We ran LAK on Co2Al13Ge (Amm2) and found that its density of states within about 0.4 eV of the Fermi level is 0.451 states/eV per atom. When TiAl4C4 (P-3m1) is calculated with LAK, the density of states within about 0.4 eV of the Fermi level is 0.128 states/eV per atom. We ran PBEsol on Hf8C3N3 (C2/m) (ordering with C2/m symmetry, 33% of pairs unlike) and found that its density of states within about 0.4 eV of the Fermi level is 0.435 states/eV per atom. We ran PBEsol on monoclinic silver telluride (+1.5% biaxial strain parallel to (001)) and found that its density of states within about 0.4 eV of the Fermi level is 0.142 states/eV per atom, its energy relative to the unstrained cell is 2.502 meV/atom and its mean in-plane stress, positive in tension is 1.208 GPa. We ran LDA on IrRu2MoO8 (Cmm2) and found that its density of states within about 0.4 eV of the Fermi level is 0.466 states/eV per atom. We ran LAK on Ge2Si9C (P3m1) and found that its density of states within about 0.4 eV of the Fermi level is 0.040 states/eV per atom. When Bi2Y (Cmce) is calculated with PW91, the density of states within about 0.4 eV of the Fermi level is 0.431 states/eV per atom. We ran optB86b-vdW on W3MoB8 (P3m1) (+3.38% shear strain between [11-20] and [1-100]) and found that its density of states within about 0.4 eV of the Fermi level is 0.283 states/eV per atom. We ran PBEsol on TiCoSi (Pnma) and found that its density of states within about 0.4 eV of the Fermi level is 0.759 states/eV per atom. When trimolybdenum phosphide (I-42m) (-0.75% [001] uniaxial strain) is calculated with r²SCAN+D3(BJ)-ATM, the density of states within about 0.4 eV of the Fermi level is 0.646 states/eV per atom. When ordered Zr0.5Ti4.5Ge3 (Amm2) is calculated with rSCAN, the density of states within about 0.4 eV of the Fermi level is 0.668 states/eV per atom. When titanium aluminum carbide 312 (P6_3/mmc) (+3% strain along the [0001] axis, no transverse cell relaxation) is calculated with r2SCAN, the density of states within about 0.4 eV of the Fermi level is 0.309 states/eV per atom. When MgMn2Se4 (Fd-3m) is calculated with r²SCAN+rVV10 (remark: doubtful), the density of states within about 0.4 eV of the Fermi level is 0.363 states/eV per atom and the spin polarisation near the Fermi level is 83.56 %. We ran PBEsol on Ti6CN5 (C2/m) (+0.75% biaxial strain parallel to (100)) and found that its density of states within about 0.4 eV of the Fermi level is 0.368 states/eV per atom. We ran PW91 on NbTaHfC3 (P-3m1) (ordering with P-3m1 symmetry, 33% of pairs unlike) and found that its density of states within about 0.4 eV of the Fermi level is 0.307 states/eV per atom. We ran PBE+D3(BJ) on Pt5SSe5Te4 (P3m1) (-3% biaxial strain in the (0001) plane, other dimensions held) and found that its density of states within about 0.4 eV of the Fermi level is 0.337 states/eV per atom, its energy relative to the unstrained cell is 30.34 meV/atom and its mean in-plane stress, positive in tension is -8.101 GPa. We ran PBE on Pd8Ge3Si5 (Cm) and found that its density of states within about 0.4 eV of the Fermi level is 0.267 states/eV per atom. We ran SCAN on ordered Hf0.2Ti0.8Se2 (P-3m1) and found that its density of states within about 0.4 eV of the Fermi level is 0.225 states/eV per atom. We ran optB88-vdW on SnSi2CGe2 (P3m1) (-3% [0001] uniaxial strain) (remark: doubtful) and found that its density of states within about 0.4 eV of the Fermi level is 0.104 states/eV per atom. We ran MS2 on Sn5Li13 (P-3m1) and found that its density of states within about 0.4 eV of the Fermi level is 0.184 states/eV per atom. When NiPtRu2Si8 (R3m) is calculated with vdW-DF-cx, the density of states within about 0.4 eV of the Fermi level is 0.365 states/eV per atom. When ordered Zr0.125Hf0.875Si (Cmmm) is calculated with PBEsol, the density of states within about 0.4 eV of the Fermi level is 0.482 states/eV per atom. When ordered NbMoSe2.5Te1.5 (Pm) (+1.6% [001] uniaxial strain) is calculated with r²SCAN+rVV10 (remark: doubtful: the cell may not be fully relaxed), the density of states within about 0.4 eV of the Fermi level is 0.391 states/eV per atom, the energy relative to the unstrained cell is 2.060 meV/atom and the uniaxial stress, positive in tension is 0.494 GPa. We ran PBEsol on VFe (Cmmm) (on the lattice of MoFe) and found that its density of states within about 0.4 eV of the Fermi level is 1.073 states/eV per atom and its largest spin moment on one atom is 1.907 μB. In experiments on unstrained VFe (Pm-3m), the ordered moment is 0.9 μB (for Fe, ordered alloy, sublattice average, slight atomic disorder, neutron diffraction).